Simulation summary

crystal & symmetry & system & functional & remark & result \\
\hline
rhombohedral NaMoCl6 & R-3 & uniaxial strain ε = +3% along [0001] & DFT-r2SCAN & - & lowest zone-center optical phonon frequency (negative if imaginary) -381.6 1/cm \\
monoclinic CaY4Se7 & Cm & - & PET-OMat-S (machine-learned potential) & - & compression modulus 58 GPa \\
triclinic NaGaGeSeS3 & P1 & - & DFT-PBEsol & - & V/N 25 Å^3/atom \\
rhombohedral NaLiSe & R-3m & - & DFT-r2SCAN & - & E_f -1.2 eV atom⁻¹ \\
tetragonal RuRh2Pd & P4/mmm & - & DFT-PBEsol & without LO-TO splitting & highest phonon wavenumber at q = 0 (without LO–TO splitting) 249 1/cm \\
orthorhombic LuZr3 & Pmm2 & - & DFT-PBEsol & - & lowest zone-center optical phonon frequency (negative if imaginary) 74.15 1/cm; total EPC strength λ 0.397; 300 K electron mean free path 5.346 nm \\
orthorhombic Rb2VCl3F & Immm & under uniaxial strain of +2.4% in the [001] direction, other dimensions fixed & r2SCAN+D3(BJ) & not the ground state & magnetization M 0.4 μB per atom \\
monoclinic PbHg3TeSe3 & Cm & - & DFT-r2SCAN & - & lowest zone-center optical phonon frequency (negative if imaginary) 18.98 1/cm \\
tetragonal ordered Ga0.2Al0.8Sb & I-4m2 & - & DFT-r2SCAN & - & E_f -0.3 eV atom⁻¹ \\
monoclinic Li3BrICl & Cc & +1.5% (100) biaxial strain & G0W0+BSE & - & BSE refractive index at 589 nm 1.758 \\
Li2BaS2 & I4/mmm & - & BEEF-vdW & - & V/N 21 Å^3/atom \\
cubic ZrZnGa & F-43m & - & PET-OMat-S (machine-learned potential) & - & E_f -0.2 eV atom⁻¹ \\
rock-salt MgSe & Fm-3m & under uniaxial strain of +3.6% in the [001] direction, other dimensions fixed & DFT-PBEsol & without LO-TO splitting & highest phonon wavenumber at q = 0 (without LO–TO splitting) 194 1/cm \\
tetragonal TaP & I41md & -0.8% (001) biaxial strain & DFT-HSE06 & - & V/N 15 Å^3/atom \\
monoclinic Ta3TiC2 & Pm & - & DFT-PBEsol & without LO-TO splitting & highest phonon wavenumber at q = 0 (without LO–TO splitting) 689 1/cm \\
tetragonal TiNi3Al2 & P4/mmm & - & PET-OMat-S (machine-learned potential) & - & E_f -0.6 eV atom⁻¹ \\
hexagonal PtCd5 & P-62m & - & optB88-vdW & doubtful: it includes the strain energy of another functional's geometry & E_f -0.1 eV atom⁻¹ \\
trigonal Ti3Co2Cu & P-3m1 & - & EAM (force field) & without LO-TO splitting & highest phonon wavenumber at q = 0 (without LO–TO splitting) 270 1/cm \\
CuZr3N & Pmmm & - & DFT-r2SCAN & - & density of states within about 0.2 eV of the Fermi energy 0.650 states/eV per atom; Drude plasma energy ħω_p averaged over directions 3.944 eV; direction-averaged ρλ 13.41 10⁻¹⁶ Ω m² \\
β-PbO2 & - & uniaxial strain ε = -1.5% along [100] & DFT-HSE06 & - & computed smallest valence-to-conduction band gap at the same k-point 0.493 eV; strain energy 0.622 meV/atom; uniaxial stress (+ tensile, − compressive) -0.991 GPa \\
Ta2PtPd & Cmmm & - & BLYP & - & computed band-gap energy 0.0 eV \\
tetragonal EuCo2Ge2 & I4/mmm & - & PBEsol+U & - & V/N 16 Å^3/atom \\
tetragonal TiZn2Sb & P4/mmm & - & DFT-HSE06 & - & V/N 17 Å^3/atom \\
orthorhombic ordered LaRuSi0.5Ge0.5 & Imma & - & HISS & - & V/N 22 Å^3/atom \\